DFT results

GGA-PBEsol run on Mg2Zn3O5 in I-4m2, at 3 GPa finished: computed band gap = 1.38 eV; vs measured: Zn0.6Mg0.4O (alloy, wurtzite, P63mc): optical gap = 4.35 eV (film, 298 K, approximate, excitonic absorption edge, barrier layers, optical transmittance)